First-principles data

hydroxyl-terminated wurtzite ZnO(0001) with bridging OH at a surface density of 5.6 nm⁻², In atom (in CH4InO; bonded to O and C, and to 2 O of the surface) of the adsorbed product of the step O-InMe2* + H2O → O-InMe(OH)* + CH4 (earlier: InMe3 binds at O-H and loses Me as CH4), coverage 0.92 per nm²
functional: r2SCAN+rVV10
remark: the slab has an unscreened polarization field; the product may have lower forms
bonded In–O distance: 2.13 angstrom
bonded In–C distance: 2.15 angstrom
smallest r(In–O) to a substrate atom: 2.02 angstrom
length of the longest bond from indium to surface oxygen: 2.15 angstrom
height relative to the topmost heavy atom of the surface before adsorption: 1.5 angstrom